DFT results

crystal & system & method & min. Ru-F Wiberg bond order (WBO) & max Wiberg BO for Ru–F bonds \\
\hline
RuF₆³⁻ ion in water solution & octahedral, S = 1/2 & ωB97M-V/SMD//B3LYP-D4 with no outer waters & 0.37 & 0.38 \\